First-principles data

amorphous mixed oxide of indium, gallium and zinc in the atomic proportions 4:2:3, O atom (bonded to 2 In and 1 Ga; 3.71 Å from the defect) at an O vacancy (charge +2; the missing O was bonded to 2 In and 2 Zn; nearest metals Zn at 2.3 Å, In at 2.5 Å, Zn at 2.6 Å, In at 3.1 Å and In at 3.3 Å) by r2SCAN meta-GGA (remark: not checked against measurements; a learned potential made the glass; without the cell's charged background, about 0.2 eV higher per unit of positive charge; with the core hole its sign may differ) -> initial-state contribution to the O 1s binding energy shift from the average over O atoms in the defect-free film -0.21 eV, O 1s BE shift (initial state only, same atom, defective minus pristine) 0.18 eV
the gas-phase dissociative ionization e⁻ + SiF(OH) → Si(OH) + F⁺ + 2 e⁻ by r2SCAN-D4//ωB97X-D3(BJ) (remark: not checked against measurements) -> thermochemical threshold at 0 K 23.95 eV
clean (110) surface of rutile-phase TiO2 following HF adsorption to a coverage of 0.9 molecules/nm², 1.15 nm² cell by r2SCAN+rVV10 (remark: sensitive to the slab's thickness) -> Bader charge state (average net charge) of newly added H attached to 1 O 0.62 e, average H-O distance for added H with 1 bonded O neighbors 0.965 angstrom
gallium-I, r2SCAN structure, axes a < c < b by HSE06 hybrid DFT -> areal ballistic conductance for transport normal to the (001) plane 0.344 ×10¹⁵ S/m², areal ballistic conductance for transport normal to the (100) plane 0.562 ×10¹⁵ S/m², areal ballistic conductance for transport normal to the (010) plane 0.179 ×10¹⁵ S/m², areal ballistic conductance for transport normal to the (110) plane 0.504 ×10¹⁵ S/m², areal ballistic conductance for transport normal to the (101) plane 0.474 ×10¹⁵ S/m², areal ballistic conductance for transport normal to the (011) plane 0.308 ×10¹⁵ S/m²
atomic boron adsorbed as a layer on Ru(10-15), 1.35 nm² cell by optB88-vdW//rev-vdW-DF2 (remark: the surface itself rearranges) -> average formation energy per adsorbate with respect to BH3 and H2 gases, 5.9 adsorbates/nm² -1.51 eV, average formation energy per adsorbate with respect to BH3 and H2 gases, 8.9 adsorbates/nm² -1.49 eV, average formation energy per adsorbate with respect to BH3 and H2 gases, 11.8 adsorbates/nm² -1.47 eV, average formation energy per adsorbate with respect to BH3 and H2 gases, 14.8 adsorbates/nm² -1.37 eV, average formation energy per adsorbate with respect to BH3 and H2 gases, 23.6 adsorbates/nm² -1.22 eV
SiH2I2 on the Si(100)-(2×1):H surface, one H on every dimer atom, coverage 0.85 per nm², intact by RPBE-D3//r2SCAN+rVV10 (remark: not checked against measurements) -> E_slab+ads − E_slab − E_ads,free -0.38 eV
SeO2F + F⁻ channel of DEA to gaseous SeO2F2 by ωB97M-V//ωB97X-D3(BJ) (remark: not checked against measurements) -> thermochemical threshold at 0 K 0.01 eV
NbOsTe4 [Pmn2_1, #31], r2SCAN structure, axes a < b < c by LAK (remark: without dispersion, so weakly bound layers or chains may lie too far apart) -> product of bulk resistivity and electron mean free path for current along a, with constant mean free path 28.1 ×10⁻¹⁶ Ω m², b-axis ρ₀λ figure of merit in the constant-mean-free-path approximation 97.6 ×10⁻¹⁶ Ω m², (ρ₀λ)_c, constant mean free path 188 ×10⁻¹⁶ Ω m², constant-mean-free-path ρλ (harmonic mean over the three principal axes) 58.6 ×10⁻¹⁶ Ω m²
orthorhombic Pca2_1 Hf0.5Zr0.5O2 with Gd and Ga on 3.12% and 3.12% of the cation sites and compensating V_O on 1.56% of the O sites, stress-free, one quasi-random Hf15Zr15GdGaO63 cell, uniform polarization reversal with the polar and spacer layers swapping roles by r2SCAN meta-GGA (remark: the same calculation in r2SCAN+rVV10 missed its lab check; real films switch at far lower fields) -> Ec,int from the path's maximum slope, forward direction 9.4 MV/cm, intrinsic coercive field from max. dE/dP along the path, backward switching 8.3 MV/cm
4H-silicon carbide [P6_3mc, #186], oxygen interstitial defect, with the pure elements as reservoirs by rev-vdW-DF2 with HSE06 band edges (remark: a lower state may be missing; not checked against measurements) -> defect formation enthalpy with the Fermi energy at midgap 1.09 eV, preferred defect charge q with the electron chemical potential at mid-gap 0.00 e
reaction SiH3I(g) + e⁻ → SiH2I⁺(g) + H(g) + 2e⁻ by r2SCAN-D4//ωB97X-D3(BJ) (remark: not checked against measurements) -> thermochemical threshold at 0 K 11.39 eV
wurtzite-structure AlN containing 16.7 at.% zinc and 16.7 at.% silicon relative to total cations, (0001) film at +1% biaxial strain, one quasi-random Al32Zn8Si8N48 cell by r2SCAN+rVV10 (remark: not checked against measurements) -> basal-plane static dielectric constant at fixed strain 8.76, clamped static relative permittivity along the c axis 9.84
homogeneous gas reaction GaF3 + SiH3 → GaF2 + SiH3F (abstraction route) by transition-state theory with Eckart tunneling on r2SCAN-D4//ωB97X-D3(BJ) (remark: overstated, as the saddle lies below the reactants) -> log10 k_HPL at 100 °C (k in cm³/molecule/s) -9.4, log10 k_HPL at 200 °C (k in cm³/molecule/s) -9.3, log10 k_HPL at 300 °C (k in cm³/molecule/s) -9.4, log10 k_HPL at 400 °C (k in cm³/molecule/s) -9.6
amorphous InGaZnO4 of low density (4.75 g/cm³), O atom (bonded to 2 In and 1 Ga; 3.40 Å from the defect) at an O vacancy (charge +2; the missing O was bonded to 3 In and 1 Ga; nearest metals In at 2.0 Å, Ga at 2.2 Å, In at 2.4 Å, In at 2.8 Å and Zn at 3.5 Å) by r2SCAN meta-GGA (remark: such values missed their lab check; a learned potential made the glass) -> ¹⁷O NMR quadrupolar coupling parameter C_Q 3.76 MHz, EFG asymmetry parameter η 0.63
the aqueous conversion of [Sn(C2H8NO)(OH)(H2O)3]²⁺ (roughly square pyramidal, singlet, ligand bound by 1 alcohol OH, protonated at amine N and coordinated alcohol O) to [Sn(C2H8NO)(OH)(H2O)2]²⁺ (seesaw, singlet, ligand bound by 1 alcohol OH, protonated at amine N and coordinated alcohol O), balanced by liquid water; ligand, in any protonation state: ethanolamine by PBE0-D3(BJ)/SMD//B3LYP-D4 with no outer waters (remark: not checked against measurements) -> ΔG° at 25 °C 0.8 kJ mol⁻¹
neutral Ne atom interacting with a neutral Kr atom in vacuum, lowest electronic state found, classical scattering by the repulsive part of the potential, by centre-of-mass energy by scalar-relativistic MP2 (remark: the same calculation in r2SCAN missed its lab check on noble gases' repulsion below 80 eV) -> momentum transfer cross-section σmt at a collision energy of 100 eV 3.06 Å², momentum transfer cross-section σmt at a collision energy of 300 eV 1.75 Å², momentum transfer cross-section σmt at a collision energy of 1000 eV 0.851 Å², momentum transfer cross-section σmt at a collision energy of 3000 eV 0.382 Å²
pristine TiN(100), HfCl4 adsorbed, 1.16 nm² cell by rev-vdW-DF2//r2SCAN+rVV10 (remark: not checked against measurements) -> molecular adsorption energy (negative if bound) -3.20 eV
the gas-phase dissociation SnH2(OMe)⁻ → SnH(OMe) + H⁻ by ωB97M-V//ωB97X-D3(BJ) (remark: not checked against measurements) -> 0 K dissociation energy 2.92 eV
amorphous In-Ga-Zn oxide (In:Ga:Zn = 1:1:4), O atom (bonded to 2 In, 1 Ga and 1 Zn at 1.89 to 2.28 Å), defect-free, quenched sample 3 by r2SCAN meta-GGA (remark: such values missed their lab check; a learned potential made the glass; the sign means little, as η is near 1) -> ¹⁷O NMR quadrupolar coupling parameter C_Q -2.18 MHz, EFG asymmetry parameter η 0.91
gaseous MoMeCl5, name: pentachloro(methyl)molybdenum by ωB97M-V//ωB97X-D3(BJ) -> Mo 4d character of the added electron's orbital in the geometry-optimised anion 66 %, Cl 3p character of the added electron's orbital in the geometry-optimised anion 31 %, r_rms (added-electron orbital, anion at its optimized geometry) 1.7 angstrom
structurally rearranged NH2- and NH-functionalized amorphous Si3N4 that has adsorbed 5.2 HCl molecules per square nanometer, reaction HCl(g) → HCl(surface, split or whole), 1.16 nm² cell by HSE06//r2SCAN+rVV10 (remark: not checked against measurements; a rebuilt layer, which a real surface needn't reach; its edge-sharing tetrahedra may be unusually reactive; one patch of a glass that a learned potential made) -> average reaction energy from zero to this coverage -1.23 eV, mean energy of reaction for raising the coverage from 3.4 per nm² to this value -0.94 eV
gas-phase reaction Ti(NMe2)3(NEt2) → Ti(NMe2)2(NEt2) + NMe2 by ωB97M-V//PBE0-D3(BJ) (remark: not checked against measurements; unsure, as CCSD(T) disagrees) -> bond dissociation enthalpy (BDE) at 298 K 317.1 kJ mol⁻¹, free energy change ΔG for the reaction at 298 K, 1 bar 261 kJ mol⁻¹, free energy change ΔG for the reaction at 500 K, 1 bar 222 kJ mol⁻¹, free energy change ΔG for the reaction at 700 K, 1 bar 183 kJ mol⁻¹
unsupported (101) nanosheet comprising 5 cationic layers of t-Hf0.5Zr0.5O2 (P42/nmc), indexed on a 3.6 × 3.6 × 5.2 Å cell, Hf and Zr in alternate planes, with 1 NH3 taken up on each face per 45 Å² cell by r2SCAN+rVV10 (remark: not checked against measurements; it may have no barrier to the lower form; sensitive to the arrangement of H; only metastable) -> relaxation of the metal-layer spacing d_1,2 compared with the bulk crystal (first layer on the side with the higher vacuum energy level) -0.7 %, relaxation of the metal-layer spacing d_2,3 compared with the bulk crystal (first layer on the side with the higher vacuum energy level) 0.1 %, relaxation of the metal-layer spacing d_3,4 compared with the bulk crystal (first layer on the side with the higher vacuum energy level) -0.2 %, relaxation of the metal-layer spacing d_4,5 compared with the bulk crystal (first layer on the side with the higher vacuum energy level) -0.7 %
TaSi2 thermal ALD recipe (pulse 1: TaCp(CO)4, pulse 2: Si2H6, substrate: Si-terminated TaSi2(10-12)), doses: 10 Pa for 2 s then 100 Pa for 10 s, with 5 s purges by a mean-field microkinetic model on rev-vdW-DF2 (worse than guessing on published processes) (remark: this model missed its lab check; the model has no sink for the precursor's carbon, so any that stays limits growth; saturation is unsure, as dense layers rebuild the surface; no growth of TaSi2, with solid SiC favoured; that may be false, as this functional puts deposition too far uphill) -> net growth per cycle (GPC) of Si at 100 °C 0.00 atoms/nm², net growth per cycle (GPC) of Ta at 100 °C 0.00 atoms/nm², net growth per cycle (GPC) of Si at 200 °C 0.00 atoms/nm², net growth per cycle (GPC) of Ta at 200 °C 0.00 atoms/nm², net growth per cycle (GPC) of Si at 300 °C 0.00 atoms/nm², net growth per cycle (GPC) of Ta at 300 °C 0.00 atoms/nm²
HfO2/SiO2/Si(001), interstitial H (charge +1; 0.9 Å into the Si from the Si/SiO2 interface at the channel's upper face; nearest its centre are H at 0.0 Å, Si at 1.6 Å and Si at 1.6 Å) in a stack by PBEsol on HSE06 geometries (remark: atoms' shifts narrowly missed their lab check; one small model of the interface) -> defect-induced initial-state Si 2p binding-energy shift for one atom 1.6 Å from the defect center (lower-valued of 2 site types at that distance) 0.96 eV, change in Si 2p binding energy on introducing the defect (initial-state model, single atom, higher in value of 2 kinds of site 1.6 Å from the defect centre) 1.08 eV, defect-induced ΔEB(O 1s) (initial state, averaged over 2 atoms 2.5 Å from the defect center) 0.77 eV, defect-induced initial-state Si 2p core-level shift for one atom 3.0 Å from the defect center 0.32 eV, defect-induced initial-state O 1s core-level shift for one atom 3.1 Å from the defect center 0.37 eV, defect-induced initial-state Si 2p binding-energy shift for one atom 3.2 Å from the defect center (lower-valued of 2 site types at that distance) 0.35 eV
Ba-alloyed SrTiO3 perovskite with 4 Ba on the Sr sublattice per 8 formula units, one quasi-random cell, (001) film at -2% biaxial strain, space group P42mc by r2SCAN+rVV10 (remark: not checked against measurements; for one orientation of the dopants) -> effective CN of Ba atoms 11.9, maximum displacement of barium atoms from their ideal sites 0.11 angstrom, mean Ti–X distance (X = bonded atom) 1.931 angstrom, min. Ti bond length 1.840 angstrom, effective CN of Ti atoms 5.4, maximum displacement of titanium atoms from their ideal sites 0.18 angstrom
solid In(iPr-amd)3, molecular crystal, space group R3, 1 formula unit per primitive cell, an ordered model of a disordered crystal by r2SCAN-D4//rev-vdW-DF2 (remark: the same calculation in rev-vdW-DF2 missed its lab check on differences between like compounds; melting and decomposition are ignored; this method overstates metal-organics' vapor pressures, on average over tenfold) -> log10 vapour pressure (Pa) at 25 °C -2.0, log10 vapour pressure (Pa) at 125 °C 3.1, log10 vapour pressure (Pa) at 175 °C 4.8, log10 vapour pressure (Pa) at 225 °C 6.1, sublimation point at 1 Torr 373 K
amorphous WO3 with 4.1 OH per nm² (a model of tungsten's native oxide), Mo(C6H6)2 adsorbed, 1.46 nm² cell by HSE06-D3(BJ)//r2SCAN+rVV10 (remark: not checked against measurements; a structure isn't fully relaxed; an electron probably moves on adsorption; its electronic state is in doubt; may be too low, as electrons probably enter the slab's coarsely sampled conduction band; one patch of a glass that a learned potential made; the adsorbed molecule is an ion) -> molecular adsorption energy (negative if bound) -1.41 eV
gas-phase ligand-exchange intermediate (reactants AlF3 + TiCl4, products AlClF2 + TiCl3F), singlet, with both the old and the new bonds by ωB97M-V//ωB97X-D3(BJ) (remark: not checked against measurements) -> H_rel (298 K, separated reactants as zero) -91.5 kJ mol⁻¹
one Pt atom on free-standing graphene with a divacancy whose 4 rim atoms each carry one H by HSE06+rVV10 on r2SCAN+rVV10 geometries (remark: the same calculation in r2SCAN+rVV10 missed its lab check; a lower state that displaces an atom of the sheet isn't counted) -> depth of the deepest binding site below the free-atom energy (positive if bound) 2.56 eV, most favourable site energy, adatom on the perfect sheet taken as zero -0.97 eV
CH3OH* dissociation to CH3O* + H* on F/Mo(110) with 10.7 F atoms/nm², 1.12 nm² cell by harmonic transition-state theory on optB88-vdW//rev-vdW-DF2 (remark: the same calculation in rev-vdW-DF2 missed its lab check on clean surfaces' barriers; the layer has a lower arrangement that the search missed; the barrier may be too high, as the path starts above the reactants' lowest state; counts from the reactant's rearranged layer; the top may be too high, as its layer is in a higher form than the reactant's) -> log10 of the reverse rate constant in s⁻¹ at 300 °C, per site at unit coverages -3.4
interstitial oxygen in amorphous indium gallium zinc oxide (In:Ga:Zn = 3:1:1), Fermi level at the conduction band minimum, against ½O2 by DD-PBE0 (remark: a learned potential made the glass; not checked against measurements, and a related check on crystals missed) -> site-to-site variation (standard deviation) of ΔHf for the defect with charge 0 0.21 eV, site-to-site variation (standard deviation) of ΔHf for the defect with charge -2 0.41 eV